| Crystal | Symmetry | System | Theory | Remark | Formation energy [eV] |
|---|---|---|---|---|---|
| HgCd$_3$S$_3$Se | P3m1 | neutral point defect $\mathrm{Cd_{i}}$, 32-atom cell, from the pure elements | rSCAN | doubtful: it includes the strain energy of another functional's geometry | 0.8 |
| L11 PtCu | - | neutral point defect $\mathrm{v_{Cu}}$, 32-atom cell, Cu-rich | PBE | - | 1.1 |
| titanium carbide | P6$_3$/mmc | neutral point defect $\mathrm{v_{Ti}}$, 32-atom cell, C-rich | PBE | doubtful: it includes the strain energy of another functional's geometry | 7.0 |
| ZrTiHf$_2$C$_2$N$_2$ | P4/mmm | neutral point defect $\mathrm{v_{Hf}}$, 32-atom cell, from the pure elements | PET-MAD-S 1.6 (machine-learned potential) | - | 6.4 |
| Sn$_4$S$_5$Se$_3$ | Pm | neutral point defect $\mathrm{v_{Se}}$ (site 1 of 3), 24-atom cell, from the pure elements | PBEsol+D3(BJ) | doubtful: it includes the strain energy of another functional's geometry | 1.7 |
| lanthanum iron phosphide LaFe$_4$P$_{12}$ | Im$\bar{3}$ | neutral point defect $\mathrm{v_{Fe}}$, 34-atom cell, from the pure elements | MACE-MPA-0 (machine-learned potential) | - | 3.9 |
| In3GaSe3S | P3m1 | neutral Se vacancy (site 2 of 3), 32-atom cell, from the pure elements | r²SCAN+D4 | doubtful: it includes the strain energy of another functional's geometry | 3.5 |
| Hf1 S2 Se2 Ta1 | No. 6 | neutral sulfur-site vacancy (next to 1 Hf and 2 Ta), 24-atom simulation cell, with respect to the elemental phases | PBE+D3(BJ) | - | 3.2 |
| niobium tungsten molybdenum sulfide NbW$_2$MoS$_8$ | P$\bar{6}$m2 | neutral point defect $\mathrm{Nb_{i}}$, 36-atom cell, from the pure elements | r²SCAN+D3(BJ) | - | 1.5 |
| LuNi2Si2 | I4/mmm | neutral Ni vacancy, under -1% of biaxial strain in the (001) plane, 25-atom cell, from the pure elements | PBEsol | - | 1.6 |
| Hf$_2$V$_2$GeSi | P4mm | neutral point defect $\mathrm{Va_{Hf}}$ (13-fold site), 24-atom cell, from the pure elements | PET-MAD-S 1.6 (machine-learned potential) | - | 4.2 |
| zirconium germanate | Cmmm | neutral point defect $\mathrm{Zr_{Ge}}$, 24-atom cell, from the pure elements | PET-OMat-S+D3(BJ) (machine-learned potential) | - | -5.2 |
| cadmium chloride | R$\bar{3}$m | neutral point defect $\mathrm{v_{Cl}}$, 48-atom cell, Cd-rich | r²SCAN+D3(BJ) | - | 1.8 |
| sodium hexafluorobismuthate | Fm$\bar{3}$m | neutral point defect $\mathrm{v_{Bi}}$, 32-atom cell, from the pure elements | MACE-MPA-0 (machine-learned potential) | - | 16.0 |
| strontium iron hafnium oxide SrFe$_2$HfO$_6$ | R3 | neutral point defect $\mathrm{v_{Sr}}$, 40-atom cell, from the pure elements | r²SCAN | - | 8.0 |
| Si$_4$Ge$_3$Sn | P3m1 | neutral point defect $\mathrm{v_{Si}}$ (next to 1 Ge and 3 Sn), 32-atom cell, from the pure elements | r²SCAN | - | 1.2 |